Q: What does binary-encounter-Bethe (BEB) theory on Hartree-Fock orbitals with an ωB97M-V threshold give for gaseous AlCl2(AsH3) (name: (arsine)dichloroaluminium) (remark: not checked against measurements)?
A: The total electron ionization (EI) cross-section maximum is 14.4 Å² and the electron energy at the ionization cross section maximum is 62 eV.

Task: estimate the optB88-vdW//r2SCAN+rVV10 result for the reaction Ru(tmm)(CO)3 → Ru(tmm)(CO)2* + CO (Ru(tmm)(CO)3 = tricarbonyl(trimethylenemethane)ruthenium) at a full inhibitor layer of 3-hexyne (bound by hexyne + H* → C6H11*; 2.8 per nm²), less one molecule per cell, on Cu2O(100) surface bearing 5.6 bridging OH groups per nm², representing the native oxide of copper (1.43 nm² cell) (remark: not checked against measurements).
Answer: TS energy relative to separated reactants 0.97 eV, ΔE‡ (from the adsorbed state) 1.98 eV, inhibitor-induced shift in transition-state energy (inhibited minus uninhibited surface, each at its best site) 0.30 eV, reaction energy with the products still adsorbed, referenced to the separated reactants 0.61 eV and ΔE_rxn (separated reactants → separated products) 1.15 eV